DFT (r2SCAN) run on indium zinc oxide (amorphous, 1 In per 3 Zn), O atom (bonded to 1 In and 3 Zn; 3.12 Å from the defect) at interstitial H (charge -1; as H on metal; nearest metals Zn at 1.6 Å, In at 1.9 Å, Zn at 2.4 Å, Zn at 3.1 Å and Zn at 3.4 Å) (remark: not checked against measurements; a learned potential made the glass; usually not the lowest form at this charge; without the cell's charged background, about 0.2 eV higher per unit of positive charge; with the core hole its sign may differ) finished: O 1s binding energy shift without final-state effects, relative to the O average in the defect-free film = -0.20 eV, initial-state oxygen 1s core-electron binding energy minus that of the same atom without the defect = 0.02 eV
DFT (r2SCAN) run on reduced-density amorphous InGaZnO4 (ρ = 5.53 g cm⁻³), O atom (bonded to 2 In and 1 Ga; 3.53 Å from the defect) at an O vacancy holding one H (charge -1; as H on metal; the missing O was bonded to 3 In and 1 Zn; nearest metals Zn at 2.1 Å, In at 2.3 Å, In at 2.5 Å, In at 2.5 Å and In at 2.8 Å) (remark: not checked against measurements; a learned potential made the glass; it may ionize in a larger cell; metals trap two of the electrons, and in HSE06 such forms are almost never as stable as charge +1; without the cell's charged background, about 0.2 eV higher per unit of positive charge; with the core hole its sign may differ) finished: O 1s binding energy shift without final-state effects, relative to the O average in the defect-free film = -0.16 eV, initial-state oxygen 1s core-electron binding energy minus that of the same atom without the defect = -0.13 eV
DFT (r2SCAN) run on amorphous In-Ga-Zn oxide (In:Ga:Zn = 3:1:2), O atom (bonded to 1 In and 2 Zn; 3.57 Å from the defect) at an O vacancy with one H 2.8 Å away (charge -1; as H on metal; the missing O was bonded to 1 In, 1 Ga and 2 Zn; the metals nearest to the vacant site are Ga at 1.5 Å, In at 1.8 Å, Zn at 2.7 Å, Zn at 2.9 Å and Zn at 3.0 Å) (remark: not checked against measurements; a learned potential made the glass; it may ionize in a larger cell; metals trap two of the electrons, and in HSE06 such forms are almost never as stable as charge +1; without the cell's charged background, about 0.2 eV higher per unit of positive charge; with the core hole its sign may differ) finished: O 1s binding energy shift without final-state effects, relative to the O average in the defect-free film = -0.54 eV, initial-state oxygen 1s core-electron binding energy minus that of the same atom without the defect = -0.08 eV
DFT (r2SCAN) run on gallium zinc oxide (amorphous, 2 Ga per 1 Zn), O atom (bonded to 1 Ga and 2 Zn; 3.44 Å from the defect) at an O vacancy holding one H (charge -1; as H on metal; the missing O was bonded to 3 Ga; nearest metals Ga at 1.6 Å, Ga at 1.7 Å, Ga at 2.2 Å, Zn at 3.3 Å and Ga at 3.5 Å) (remark: not checked against measurements; a learned potential made the glass; metals trap two of the electrons; without the cell's charged background, about 0.2 eV higher per unit of positive charge; with the core hole its sign may differ) finished: O 1s binding energy shift without final-state effects, relative to the O average in the defect-free film = -0.33 eV, initial-state oxygen 1s core-electron binding energy minus that of the same atom without the defect = 0.10 eV
DFT (r2SCAN) run on amorphous mixed oxide of indium, gallium and zinc in the atomic proportions 2:1:2, O atom (bonded to 2 Ga and 1 Zn; 2.65 Å from the defect) at an O vacancy holding one H (charge +1; as H on metal; the missing O was bonded to 2 In and 1 Zn; nearest metals In at 2.0 Å, Zn at 2.1 Å, In at 2.1 Å, Zn at 2.9 Å and Ga at 3.6 Å) (remark: not checked against measurements; a learned potential made the glass; without the cell's charged background, about 0.2 eV higher per unit of positive charge; with the core hole its sign may differ) finished: O 1s binding energy shift without final-state effects, relative to the O average in the defect-free film = 0.58 eV, initial-state oxygen 1s core-electron binding energy minus that of the same atom without the defect = 0.28 eV
DFT (r2SCAN) run on amorphous mixed oxide of indium, gallium and zinc in the atomic proportions 1:2:1, O atom (bonded to 1 In, 1 Ga and 1 Zn; 3.33 Å from the defect) at an O vacancy (charge 0; the missing O was bonded to 1 In and 2 Ga; nearest metals Ga at 1.5 Å, Ga at 1.8 Å, In at 2.9 Å, In at 2.9 Å and Zn at 3.2 Å) (remark: not checked against measurements; a learned potential made the glass; with the core hole its sign may differ) finished: O 1s binding energy shift without final-state effects, relative to the O average in the defect-free film = -0.19 eV, initial-state oxygen 1s core-electron binding energy minus that of the same atom without the defect = -0.28 eV
DFT (r2SCAN) run on amorphous mixed oxide of indium, gallium and zinc in the atomic proportions 10:1:1, O atom (bonded to 3 In and 1 Zn; 2.92 Å from the defect) at an O vacancy holding one H (charge -1; as H on metal; the missing O was bonded to 3 In and 1 Zn; nearest metals In at 2.1 Å, In at 2.1 Å, Zn at 2.2 Å, In at 2.6 Å and Zn at 3.7 Å) (remark: not checked against measurements; a learned potential made the glass; it may ionize in a larger cell; metals trap two of the electrons, and in HSE06 such forms are almost never as stable as charge +1; without the cell's charged background, about 0.2 eV higher per unit of positive charge; with the core hole its sign may differ) finished: O 1s binding energy shift without final-state effects, relative to the O average in the defect-free film = 0.15 eV, initial-state oxygen 1s core-electron binding energy minus that of the same atom without the defect = -0.05 eV
DFT (r2SCAN) run on indium zinc oxide (amorphous, 1 In per 2 Zn), O atom (bonded to 1 In and 4 Zn; 3.49 Å from the defect) at interstitial H (charge +1; as a hydroxyl; nearest metals Zn at 2.3 Å, Zn at 2.4 Å, Zn at 2.6 Å, Zn at 2.6 Å and Zn at 2.6 Å) (remark: not checked against measurements; a learned potential made the glass; without the cell's charged background, about 0.2 eV higher per unit of positive charge; with the core hole its sign may differ) finished: O 1s binding energy shift without final-state effects, relative to the O average in the defect-free film = 0.17 eV, initial-state oxygen 1s core-electron binding energy minus that of the same atom without the defect = 0.19 eV
DFT (r2SCAN) run on amorphous Ga-Zn oxide (Ga:Zn = 1:2), O atom (bonded to 4 Zn; 2.89 Å from the defect) at an O vacancy holding two H (charge +2; as one H on metal and a hydroxyl; the missing O was bonded to 1 Ga and 3 Zn; nearest metals Zn at 1.7 Å, Zn at 2.0 Å, Zn at 2.9 Å, Ga at 3.0 Å and Zn at 3.1 Å) (remark: not checked against measurements; a learned potential made the glass; includes a lasting rearrangement of the glass; without the cell's charged background, about 0.2 eV higher per unit of positive charge; with the core hole its sign may differ) finished: O 1s binding energy shift without final-state effects, relative to the O average in the defect-free film = 0.14 eV, initial-state oxygen 1s core-electron binding energy minus that of the same atom without the defect = 0.14 eV
DFT (r2SCAN) run on amorphous Ga-Zn oxide (Ga:Zn = 1:5), O atom (bonded to 4 Zn; 3.55 Å from the defect) at interstitial H (charge +1; as a hydroxyl; nearest metals Zn at 2.4 Å, Zn at 2.5 Å, Zn at 2.5 Å, Zn at 2.6 Å and Zn at 2.8 Å) (remark: not checked against measurements; a learned potential made the glass; includes a lasting rearrangement of the glass; without the cell's charged background, about 0.2 eV higher per unit of positive charge; with the core hole its sign may differ) finished: O 1s binding energy shift without final-state effects, relative to the O average in the defect-free film = 0.15 eV, initial-state oxygen 1s core-electron binding energy minus that of the same atom without the defect = 0.00 eV
DFT (r2SCAN) run on amorphous mixed oxide of indium, gallium and zinc in the atomic proportions 1:4:1, O atom (bonded to 2 In, 1 Ga and 1 Zn; 2.73 Å from the defect) at interstitial H (charge +1; as a hydroxyl; nearest metals Ga at 2.4 Å, Zn at 2.5 Å, In at 2.6 Å, In at 2.8 Å and Zn at 3.4 Å) (remark: not checked against measurements; a learned potential made the glass; without the cell's charged background, about 0.2 eV higher per unit of positive charge; with the core hole its sign may differ) finished: O 1s binding energy shift without final-state effects, relative to the O average in the defect-free film = 0.15 eV, initial-state oxygen 1s core-electron binding energy minus that of the same atom without the defect = 0.17 eV
DFT (r2SCAN) run on amorphous In-Zn oxide (In:Zn = 2:1), O atom (bonded to 3 In; 2.98 Å from the defect) at an O vacancy (charge +2; the missing O was bonded to 3 In; nearest metals In at 2.3 Å, In at 2.3 Å, In at 2.4 Å, Zn at 3.1 Å and In at 3.6 Å) (remark: not checked against measurements; a learned potential made the glass; without the cell's charged background, about 0.2 eV higher per unit of positive charge; with the core hole its sign may differ) finished: O 1s binding energy shift without final-state effects, relative to the O average in the defect-free film = -0.10 eV, initial-state oxygen 1s core-electron binding energy minus that of the same atom without the defect = 0.54 eV
DFT (r2SCAN) run on gallium zinc oxide (amorphous, 1 Ga per 1 Zn), O atom (neighbours Ga at 1.85 Å (which has 4 O), Ga at 1.86 Å (4 O), Zn at 2.10 Å (3 O); 3.36 Å from the defect) at an O vacancy (charge 0; the missing O was bonded to 2 Ga and 1 Zn; nearest metals Ga at 1.6 Å, Zn at 1.7 Å, Ga at 2.8 Å, Zn at 3.0 Å and Ga at 3.2 Å) (remark: not checked against measurements; a learned potential made the glass; with the core hole its sign may differ) finished: O 1s binding energy shift without final-state effects, relative to the O average in the defect-free film = -0.34 eV, initial-state oxygen 1s core-electron binding energy minus that of the same atom without the defect = -0.35 eV
DFT (r2SCAN) run on amorphous In-Ga-Zn oxide (In:Ga:Zn = 2:1:1), O atom (bonded to 1 In and 2 Ga; 2.72 Å from the defect) at interstitial H (charge -1; as H on metal; nearest metals Ga at 1.6 Å, In at 2.6 Å, Ga at 2.7 Å, Zn at 2.7 Å and Ga at 2.8 Å) (remark: not checked against measurements; a learned potential made the glass; usually not the lowest form at this charge; without the cell's charged background, about 0.2 eV higher per unit of positive charge; with the core hole its sign may differ) finished: O 1s binding energy shift without final-state effects, relative to the O average in the defect-free film = -0.15 eV, initial-state oxygen 1s core-electron binding energy minus that of the same atom without the defect = -0.11 eV
DFT (r2SCAN) run on indium zinc oxide (amorphous, 5 In per 1 Zn), O atom (bonded to 3 In and 1 Zn; 2.91 Å from the defect) at an O vacancy holding one H (charge -1; as H on metal; the missing O was bonded to 3 In; nearest metals In at 1.7 Å, In at 2.0 Å, In at 2.3 Å, In at 2.9 Å and Zn at 3.4 Å) (remark: not checked against measurements; a learned potential made the glass; the structure isn't a minimum in HSE06; it may ionize in a larger cell; metals trap two of the electrons, and in HSE06 such forms are almost never as stable as charge +1; without the cell's charged background, about 0.2 eV higher per unit of positive charge; with the core hole its sign may differ) finished: O 1s binding energy shift without final-state effects, relative to the O average in the defect-free film = 0.67 eV, initial-state oxygen 1s core-electron binding energy minus that of the same atom without the defect = -0.09 eV
DFT (r2SCAN) run on amorphous mixed oxide of indium, gallium and zinc in the atomic proportions 4:1:1, O atom (bonded to 3 In and 1 Zn; 3.43 Å from the defect) at an O vacancy holding one H (charge +1; as H on metal; the missing O was bonded to 3 In; nearest metals In at 2.1 Å, In at 2.2 Å, In at 2.2 Å, In at 3.0 Å and In at 3.5 Å) (remark: not checked against measurements; a learned potential made the glass; without the cell's charged background, about 0.2 eV higher per unit of positive charge; with the core hole its sign may differ) finished: O 1s binding energy shift without final-state effects, relative to the O average in the defect-free film = 0.34 eV, initial-state oxygen 1s core-electron binding energy minus that of the same atom without the defect = 0.18 eV
DFT (r2SCAN) run on gallium zinc oxide (amorphous, 5 Ga per 1 Zn), O atom (bonded to 2 Ga; 2.71 Å from the defect) at an O vacancy (charge 0; the missing O was bonded to 3 Ga; nearest metals Ga at 1.4 Å, Ga at 1.6 Å, Ga at 2.0 Å, Ga at 2.8 Å and Zn at 3.1 Å) (remark: not checked against measurements; a learned potential made the glass; with the core hole its sign may differ) finished: O 1s binding energy shift without final-state effects, relative to the O average in the defect-free film = -0.92 eV, initial-state oxygen 1s core-electron binding energy minus that of the same atom without the defect = 0.05 eV
DFT (r2SCAN) run on amorphous mixed oxide of indium, gallium and zinc in the atomic proportions 3:2:1, O atom (bonded to 3 In and 1 Ga; 2.71 Å from the defect) at an O vacancy with one H 6.8 Å away (charge +1; as H on metal; the missing O was bonded to 2 In, 1 Ga and 1 Zn; the metals nearest to the vacant site are Zn at 1.9 Å, In at 1.9 Å, Ga at 2.3 Å, In at 2.5 Å and In at 3.4 Å) (remark: not checked against measurements; a learned potential made the glass; includes a lasting rearrangement of the glass; without the cell's charged background, about 0.2 eV higher per unit of positive charge; with the core hole its sign may differ) finished: O 1s binding energy shift without final-state effects, relative to the O average in the defect-free film = 0.51 eV, initial-state oxygen 1s core-electron binding energy minus that of the same atom without the defect = 0.28 eV
DFT (r2SCAN) run on indium zinc oxide (amorphous, 1 In per 1 Zn), O atom (bonded to 1 In and 3 Zn; to 1 In and 2 Zn without the defect; 3.17 Å from the defect) at an O vacancy (charge +2; the missing O was bonded to 1 In and 3 Zn; nearest metals In at 1.9 Å, Zn at 2.2 Å, Zn at 2.6 Å, Zn at 3.0 Å and Zn at 3.3 Å) (remark: not checked against measurements; a learned potential made the glass; includes a lasting rearrangement of the glass; without the cell's charged background, about 0.2 eV higher per unit of positive charge; with the core hole its sign may differ) finished: O 1s binding energy shift without final-state effects, relative to the O average in the defect-free film = 0.44 eV, initial-state oxygen 1s core-electron binding energy minus that of the same atom without the defect = 0.47 eV
DFT (r2SCAN) run on amorphous mixed oxide of indium, gallium and zinc in the atomic proportions 1:1:4, O atom (bonded to 4 Zn; 3.08 Å from the defect) at interstitial H (charge -1; as H on metal; nearest metals Zn at 1.6 Å, Ga at 2.2 Å, Ga at 2.6 Å, Ga at 3.0 Å and Zn at 3.1 Å) (remark: not checked against measurements; a learned potential made the glass; usually not the lowest form at this charge; includes a lasting rearrangement of the glass; without the cell's charged background, about 0.2 eV higher per unit of positive charge; with the core hole its sign may differ) finished: O 1s binding energy shift without final-state effects, relative to the O average in the defect-free film = -0.12 eV, initial-state oxygen 1s core-electron binding energy minus that of the same atom without the defect = -0.12 eV
DFT (r2SCAN) run on indium zinc oxide (amorphous, 1 In per 5 Zn), O atom (bonded to 1 In and 3 Zn; 3.05 Å from the defect) at interstitial H (charge -1; as a hydroxyl; nearest metals Zn at 2.4 Å, Zn at 2.4 Å, Zn at 2.6 Å, Zn at 2.8 Å and In at 2.9 Å) (remark: not checked against measurements; a learned potential made the glass; it may ionize in a larger cell; metals trap two of the electrons, and in HSE06 such forms are almost never as stable as charge +1; without the cell's charged background, about 0.2 eV higher per unit of positive charge; with the core hole its sign may differ) finished: O 1s binding energy shift without final-state effects, relative to the O average in the defect-free film = 0.05 eV, initial-state oxygen 1s core-electron binding energy minus that of the same atom without the defect = -0.03 eV
DFT (r2SCAN) run on amorphous mixed oxide of indium, gallium and zinc in the atomic proportions 5:1:6, O atom (of a hydroxyl; neighbours Zn at 2.02 Å (which has 4 O), In at 2.12 Å (5 O), In at 2.37 Å (6 O); H at 0.972 Å; 0.97 Å from the defect) at two interstitial H from a split H2 (charge 0; as one H on metal and a hydroxyl; the metals nearest to either H are Zn at 1.7 Å, Zn at 1.8 Å, In at 2.7 Å, Zn at 2.7 Å and Zn at 2.7 Å) (remark: not checked against measurements; a learned potential made the glass; with the core hole its sign may differ) finished: O 1s binding energy shift without final-state effects, relative to the O average in the defect-free film = 1.16 eV, initial-state oxygen 1s core-electron binding energy minus that of the same atom without the defect = 1.81 eV
DFT (r2SCAN) run on amorphous In-Ga oxide (In:Ga = 3:1), O atom (bonded to 2 In and 1 Ga; 2.81 Å from the defect) at interstitial H (charge -1; as H on metal; nearest metals In at 1.9 Å, In at 2.0 Å, Ga at 2.7 Å, In at 3.2 Å and In at 3.2 Å) (remark: not checked against measurements; a learned potential made the glass; usually not the lowest form at this charge; includes a lasting rearrangement of the glass; without the cell's charged background, about 0.2 eV higher per unit of positive charge; with the core hole its sign may differ) finished: O 1s binding energy shift without final-state effects, relative to the O average in the defect-free film = -0.05 eV, initial-state oxygen 1s core-electron binding energy minus that of the same atom without the defect = 0.10 eV
DFT (r2SCAN) run on amorphous mixed oxide of indium, gallium and zinc in the atomic proportions 3:1:1, O atom (bonded to 2 In and 1 Ga; to 3 In and 1 Ga without the defect; 3.16 Å from the defect) at an O vacancy (charge +2; the missing O was bonded to 4 In; nearest metals In at 2.2 Å, In at 2.5 Å, In at 2.6 Å, In at 2.7 Å and In at 3.1 Å) (remark: not checked against measurements; a learned potential made the glass; without the cell's charged background, about 0.2 eV higher per unit of positive charge; with the core hole its sign may differ) finished: O 1s binding energy shift without final-state effects, relative to the O average in the defect-free film = 0.21 eV, initial-state oxygen 1s core-electron binding energy minus that of the same atom without the defect = -0.32 eV